Sr2CaI6 in C2/m | rVV10 | reciprocal of the direction-averaged inverse hole effective mass: 0.648 mₑ